Task: estimate the PBEsol on r2SCAN+rVV10 geometries result for a T-phase (P42/nmc) Hf0.5Zr0.5O2 (112) film with 8 layers of metal ions and vacuum on both sides (indexed using lattice parameters 3.6, 3.6 and 5.2 Å, alternating planes of hafnium and zirconium, uptake of 1 NH3 per 37 Å² cell on each face) (remark: not checked against measurements; it may have no barrier to the lower form; only metastable).
Answer: surface energy (mean of both faces, relative to the crystal and free NH3 at 0 K) 0.9 J m-2 and ΔE vs. bulk m-phase (P21/c) and free NH3 at 0 K 373.1 meV per cation

Q: What does HSE06 on r2SCAN+rVV10 geometries give for a free-standing (010) film of 6 cation layers cut from polar orthorhombic (Pca21) HfO2 (polar axis c, at -1.5% biaxial strain, bare) (remark: not checked against measurements; it may have no barrier to the lower form; only metastable)?
A: The surface energy (mean of both faces, relative to the equally strained crystal) is 2.0 J m-2, the energy difference ΔE relative to the undeformed monoclinic (P21/c) bulk crystal is 617.9 meV per cation and the abs(E_vac(top face) − E_vac(bottom face)) is 0.00 eV.